r²SCAN gives Y₂RuTe (space group R3̄m, No. 166) a ΔE_f of -0.8 eV atom⁻¹.